Computed values

GaZn2PN4 [I-4, #82], +1% isotropic strain within the (001) plane by HSE06 hybrid DFT => unit-cell parameter a 4.524 Å, c 8.378 Å, D_calc 5.569 g/cm^3, ⟨dNN⟩ 1.790 Å, shortest Ga nearest-neighbour distance 1.933 Å, longest Ga bond length in the first coordination shell 1.933 Å
Sc-Zr-Zn compound ScZr2Zn6 [P6/mmm, #191] by r2SCAN meta-GGA => unit-cell parameter a 7.439 Å, c 3.200 Å, D_calc 6.711 g/cm^3, ⟨dNN⟩ 2.635 Å
Y-Ir-In compound Y2Ir2In [Immm, #71], -3% isotropic strain within the (100) plane by r2SCAN meta-GGA => unit-cell parameter a 4.515 Å, b 5.716 Å, c 8.071 Å, D_calc 10.80 g/cm^3, ⟨dNN⟩ 2.712 Å, shortest Ir nearest-neighbour distance 2.538 Å
ordered SrMgSi0.5Ge0.5 [P4mm, #99] by r2SCAN meta-GGA => unit-cell parameter a 4.544 Å, c 7.553 Å, D_calc 3.456 g/cm^3, ⟨dNN⟩ 2.979 Å, shortest Sr nearest-neighbour distance 3.325 Å, longest Sr bond length in the first coordination shell 3.437 Å
Ni4AuPdRh2Ge4 [I4mm, #107], +0.8% isotropic strain within the (001) plane by r2SCAN meta-GGA => unit-cell parameter a 5.132 Å, c 12.35 Å, D_calc 10.56 g/cm^3, ⟨dNN⟩ 2.385 Å, shortest Ge nearest-neighbour distance 2.344 Å, longest Ge bond length in the first coordination shell 2.672 Å
C40 CrSi2 [P6_222, #180], -1% isotropic strain within the (0001) plane by r2SCAN meta-GGA => unit-cell parameter a 4.322 Å, c 6.346 Å, D_calc 5.250 g/cm^3, ⟨dNN⟩ 2.455 Å, shortest Cr nearest-neighbour distance 2.457 Å, longest Cr bond length in the first coordination shell 2.499 Å; vs measured: unstrained CrSi2 (C40, P6222): density = 4910 kg/m³, or 4.91 g/cm³; unstrained CrSi2 (hexagonal, P6222): a = 4.431, c = 6.371 Å
rubidium gold iodide Rb4AuI3 [Cmmm, #65], at 6 GPa by r2SCAN meta-GGA => unit-cell parameter a 8.476 Å, b 13.31 Å, c 5.181 Å, D_calc 5.225 g/cm^3, ⟨dNN⟩ 3.285 Å, shortest Au nearest-neighbour distance 3.219 Å
In3BN3P [P3m1, #156], +1% isotropic strain within the (11-20) plane by r2SCAN meta-GGA => unit-cell parameter a 3.468 Å, c 11.63 Å, D_calc 5.921 g/cm^3, ⟨dNN⟩ 1.996 Å, shortest In nearest-neighbour distance 2.146 Å, longest In bond length in the first coordination shell 2.163 Å
magnesium cadmium sulfide MgCd2S3 [P3m1, #156] by DFT (PBEsol) => unit-cell parameter a 4.086 Å, c 9.973 Å, D_calc 3.977 g/cm^3, ⟨dNN⟩ 2.484 Å, shortest Cd nearest-neighbour distance 2.516 Å, longest Cd bond length in the first coordination shell 2.528 Å
Co3GeAl2 [P4/mmm] by r2SCAN meta-GGA => unit-cell parameter a 2.856 Å, c 8.480 Å, D_calc 7.285 g/cm^3, ⟨dNN⟩ 2.442 Å
vacancy-ordered double perovskite PtRb2Cl6 by HSE06 hybrid DFT => unit-cell parameter a 10.14 Å, D_calc 3.687 g/cm^3, ⟨dNN⟩ 2.602 Å; vs measured: a = 9.9 Å (K2PtCl6 type (J1_1)), density = 3.94 g/cm³ (cubic, 291 K)
Mg-Zn-Al compound MgZn2Al3 [P2/m, #10] by r2SCAN meta-GGA => unit-cell parameter a 4.013 Å, b 4.043 Å, c 6.359 Å, D_calc 3.994 g/cm^3, ⟨dNN⟩ 2.803 Å, mean bond length at the Mg site for 12-fold coordination 2.868 Å